a-InGaZnO₄ (6.9 OH/nm²), surface Ga atom (bonded to 4 O, and to N of the adsorbate; 2.6 Å below the adsorbate-free surface's top heavy atom) beside intact adsorbed N2H4, coverage 0.86 × 10¹⁴ cm⁻² | r2SCAN+rVV10 (remark: one small patch, and a learned potential made the glass; the surface is metastable, as it has a lower form) | shortest bond length Ga-O: 1.86 Å | longest bond length Ga-O: 1.98 Å | bond length Ga-N (to the adsorbate): 2.12 Å